compound  case  theory  remark  result
gaseous Y(allyl)3  name: tris(allyl)yttrium  binary-encounter-Bethe (BEB) theory on G0W0 levels//ωB97X-D3(BJ)  not checked against measurements  Maxwell-averaged electron ionisation rate coefficient ⟨σv⟩ at Te = 2 eV 2e-15 m³/s; Maxwell-averaged electron ionisation rate coefficient ⟨σv⟩ at Te = 3 eV 1.1e-14 m³/s; Maxwell-averaged electron ionisation rate coefficient ⟨σv⟩ at Te = 5 eV 5.5e-14 m³/s; Maxwell-averaged electron ionisation rate coefficient ⟨σv⟩ at Te = 10 eV 2.4e-13 m³/s
β-Si3N4(0001) with 6.0 NH2 and 6.0 NH per nm²  N atom (in Cl5H5HfN3Si2; bonded to H, Si and Hf) of the adsorbed product of the step Hf-N-H* + Si2Cl6 → Hf-N-Si(SiCl3)Cl2* + HCl (earlier: HfCl4 binds at N-H and loses Cl as HCl, then NH3 replaces the grafted group's Cl with NH2, releasing HCl (three times); SiCl3 = trichlorosilyl), coverage 0.67 per nm²  r²SCAN+rVV10  the product may have lower forms  bond length d(N-H) 1.01 angstrom; bond length d(N-Si) 1.70 angstrom; bond length d(N-Hf) 2.10 angstrom; perpendicular height above the outermost heavy atom of the adsorbate-free substrate 1.9 angstrom
clean TiN(100)  C atom (bonded to H, 2 C and Hf; one of 10 alike) of intact adsorbed HfCp2Cl2, adsorbed at an areal density of 0.86/nm²  r²SCAN+rVV10  -  bond length d(C-H) 1.08 angstrom; smallest bonded C–C distance 1.41 angstrom; maximum C–C bond length 1.42 angstrom; bond length d(C-Hf) 2.49 angstrom; perpendicular height above the outermost heavy atom of the adsorbate-free substrate 5.4 angstrom
Pd substituting for one Ti atom 4.6 Å beneath the Si/Ti-terminated (131) surface of C54 TiSi₂  axes chosen so that a < b < c  rev-vdW-DF2  -  Δz of Pd from the topmost clean-surface atoms (positive outward) -4.59 angstrom; Pd offset from the lattice site 0.02 angstrom; nearest Pd–Si separation 2.56 angstrom; Bader charge on Pd -0.64 e; largest atomic displacement in the host lattice 0.26 angstrom